compound, space group, functional, energy relative to the Pa-3 phase [meV per atom]
carbon dioxide, #60, SevenNet-l3i5+D3(BJ) (machine-learned potential), 4.79